## ordered ZnS0.4Se0.4Te0.2(100) in I-4m2, 4.0 Å thin film
DFT (PBE) results
electron affinity (EA): 3.4 eV

## ordered Bi2Te1.5Se1.5, Te_Se[0] (3-fold site) in a sheet, supercell of 20 atoms
hybrid DFT (HSE06) results
remark: doubtful
electron affinity (EA): 4.7 eV

## ordered Si0.5Ge0.5C, freestanding sheet
DFT (LDA) results
electron affinity (EA): 2.7 eV

## ordered GeS0.5Se0.5 in P21/m, freestanding sheet, layer count 1
DFT (PBEsol) results
electron affinity (EA): 3.4 eV

## Cd2PCl(11-20) in R3m, 8.6 Å thin film
WC results
electron affinity (EA): 4.4 eV

## ordered W0.5Mo0.5Se2 in Pmma, freestanding sheet, layer count 1
PBE+D3(BJ) results
electron affinity (EA): 3.7 eV

## sinoite (Si2N2O), (110) facet, 4.7 Å thin film
DFT (LDA) results
electron affinity (EA): 3.7 eV

## ordered AlAs0.5Sb0.5(11-20) in R3m, 6.3 Å thin film
hybrid DFT (HSE06) results
electron affinity (EA): 5.0 eV